Calculated properties

low-density a-InGaZnO4 (ρ = 5.53 g/cm³), O atom (bonded to 2 In and 2 Ga at 1.87 to 2.60 Å), pristine structure from quench run 2
functional: LAK on r²SCAN geometries
remark: such values missed their lab check; a learned potential made the glass
C_Q (e²qQ/h) of ¹⁷O: 4.38 MHz